{"compound": "KCs₄CuO₂Se", "space_group": "#123", "method": "vdW-DF3-opt1", "CBM effective mass [mₑ]": 0.47}
{"compound": "Cd2Al2S2Se3", "space_group": "P-3m1", "method": "rVV10", "CBM effective mass [mₑ]": 0.12}
{"compound": "BeHg₃S₄", "space_group": "#215", "method": "optB88-vdW", "remark": "doubtful: the gap is so narrow that the bands may be inverted", "CBM effective mass [mₑ]": 0.07}
{"compound": "LiAgIn₂Se₄", "space_group": "#82", "method": "HSE12s", "CBM effective mass [mₑ]": 0.18}